DFT results

1. Ti4GeSiN2 (#187): r²SCAN L* 78, redness (a*) -1, CIELAB b* (+ yellow, − blue) 2, C* value in CIELAB color space 2
2. Pt4La2Ge3Si (#115): r²SCAN L* 72, redness (a*) 7, CIELAB b* (+ yellow, − blue) 3, C* value in CIELAB color space 7